Computed values

1. Ge2 Ir3 Sr1 (space group P6/mmm), element: Ge: PBEsol, harmonic lowest zone-centre optic phonon wavenumber calculated with PBEsol (negative when imaginary) 73 cm-1, highest Γ-point phonon frequency without LO-TO splitting (PBEsol) 272 cm-1, maximum phonon frequency (PBEsol) 294 cm-1
2. ThHgAsP (space group P3m1): PBEsol, harmonic lowest zone-centre optic phonon wavenumber calculated with PBEsol (negative when imaginary) 45 cm-1, highest Γ-point phonon frequency without LO-TO splitting (PBEsol) 307 cm-1, lowest cell-doubling zone-boundary phonon frequency from PBEsol (imaginary frequencies given as negative) 11 cm-1, largest imaginary phonon frequency from PBEsol (shown as negative, 0 if none) 0 cm-1, maximum phonon frequency (PBEsol) 328 cm-1, ⟨ω_ph⟩ from PBEsol 137 cm-1